DFT results

tetragonal GeO₄Si (I4̄m2) | rigid-ion Morse (force field) | cell volume per atom 10 Å3/atom